Computed values

- CaSc2TiO6 (#44): rigid-ion Morse (force field) lowest ω_opt(Γ) (< 0 if imaginary) 48.36 1/cm
- BN, sheet: DFT (LDA) lowest ω_opt(Γ) (< 0 if imaginary) 824.1 1/cm
- ZrAsBr, sheet, +1% biaxial strain in its plane: DFT-PBE lowest ω_opt(Γ) (< 0 if imaginary) 80.21 1/cm
- RuCu3 (#123): PET-OMat-S (machine-learned potential) lowest ω_opt(Γ) (< 0 if imaginary) 108.7 1/cm
- In3GaSe4 (#156), -2% biaxial strain in the (0001) plane: PET-OMat-S+D3(BJ) (machine-learned potential) lowest ω_opt(Γ) (< 0 if imaginary) 17.15 1/cm
- AlBNAs (#187): DFT (LDA) lowest ω_opt(Γ) (< 0 if imaginary) -78.21 1/cm
- PtS2 (P-3m1): vdW-DF-cx lowest ω_opt(Γ) (< 0 if imaginary) 290.3 1/cm
- BiSbSeTe2, nanosheet, +0.5% biaxial strain in its plane: DFT-PBEsol lowest ω_opt(Γ) (< 0 if imaginary) 43.84 1/cm
- InAlO3 (#161): DFT-r2SCAN lowest ω_opt(Γ) (< 0 if imaginary) 151.0 1/cm
- ZrPtSe4 (P2/m), +3.38% shear strain between [001] and [010]: PBE+D3(BJ) lowest ω_opt(Γ) (< 0 if imaginary) -113.7 1/cm
- ZnN2H4Se (#4), on the lattice of ZnN2H4Te: DFT-PBEsol lowest ω_opt(Γ) (< 0 if imaginary) 59.38 1/cm
- InGa2PAs2 (#156), +3% uniaxial strain along [11-20], other dimensions held: DFT-PBE lowest ω_opt(Γ) (< 0 if imaginary) 46.48 1/cm
- Fe2Mn2Ni (I4mm): PET-OMat-S (machine-learned potential) (remark: not the ground state) lowest ω_opt(Γ) (< 0 if imaginary) 148.6 1/cm
- romarchite (tin monoxide): r²SCAN+D3(BJ)-ATM lowest ω_opt(Γ) (< 0 if imaginary) 115.8 1/cm
- lead zirconate (PbZrO3) (#99), +0.75% biaxial strain in the (001) plane: MACE-MPA-0 (machine-learned potential) lowest ω_opt(Γ) (< 0 if imaginary) -65.10 1/cm
- gamma-indium monoselenide: SevenNet-0+D3(BJ) (machine-learned potential) lowest ω_opt(Γ) (< 0 if imaginary) 15.89 1/cm
- CdSnCuO3 (#25): MACE-MPA-0 (machine-learned potential) lowest ω_opt(Γ) (< 0 if imaginary) 29.48 1/cm
- cubic Laves phase ZrMo2, +0.8% biaxial strain in the (001) plane: DFT-r2SCAN lowest ω_opt(Γ) (< 0 if imaginary) 167.8 1/cm
- In6PAs5 (#156): DFT-r2SCAN lowest ω_opt(Γ) (< 0 if imaginary) 29.22 1/cm
- Al3PSb2 (#119): DFT-r2SCAN lowest ω_opt(Γ) (< 0 if imaginary) 66.54 1/cm
- Sc4C3 (R-3m): PET-OMat-S (machine-learned potential) lowest ω_opt(Γ) (< 0 if imaginary) 113.5 1/cm
- InGa3Te2Se2 (#156): DFT (LDA) lowest ω_opt(Γ) (< 0 if imaginary) 19.05 1/cm
- Pb3HfZr2O9 (#156), +3% biaxial strain in the (0001) plane, other dimensions held: DFT-PBEsol lowest ω_opt(Γ) (< 0 if imaginary) 20.94 1/cm, mean electronic dielectric constant ε∞ 5.852, direction-averaged n(0) 2.419, Δn (ne − no) -0.081
- MgIr2O4 (#227), +2% biaxial strain in the (001) plane: PET-OMAD-S (machine-learned potential) lowest ω_opt(Γ) (< 0 if imaginary) 120.3 1/cm
- GaAlP2 (Pmn21), +1.5% biaxial strain in the (001) plane: DFT-PBEsol lowest ω_opt(Γ) (< 0 if imaginary) 97.66 1/cm
- 2H-ScCuO2, -1.2% biaxial strain in the (10-10) plane: PET-OMat-S+D3(BJ) (machine-learned potential) lowest ω_opt(Γ) (< 0 if imaginary) 10.91 1/cm
- fluorite-type CoSi2 (Fm-3m), -2.25% biaxial strain in the (111) plane, other dimensions held: DFT-PBEsol lowest ω_opt(Γ) (< 0 if imaginary) 366.4 1/cm
- β-tin Ge (I41/amd): DFT-PBEsol lowest ω_opt(Γ) (< 0 if imaginary) 74.58 1/cm
- rhombohedral BaTiO3 (R3m), -1.5% uniaxial strain along [0001], other dimensions held: DFT-PBE lowest ω_opt(Γ) (< 0 if imaginary) 159.1 1/cm, mean electronic dielectric constant ε∞ 5.670, direction-averaged n(0) 2.381, Δn (ne − no) -0.138 [experiment: unstrained BaTiO3 (P4mm): electronic permittivity = 5.4, refractive index = 2.4 (average), size of the birefringence = 0.064 (single crystal, at 600 nm)]
- ZrSe2, sheet: CHGNet 0.3.0 (machine-learned potential) lowest ω_opt(Γ) (< 0 if imaginary) 99.74 1/cm
- SnSiGe2 (#115): PET-MAD-S 1.6 (machine-learned potential) lowest ω_opt(Γ) (< 0 if imaginary) 74.99 1/cm
- LiTiAg2 (#225): PET-OMAD-S (machine-learned potential) lowest ω_opt(Γ) (< 0 if imaginary) 103.5 1/cm